Computed values

* chalcopyrite copper indium ditelluride: HISS theoretical E_gap 1.48 eV [experiment: band gap = 1.01 eV (chalcopyrite)]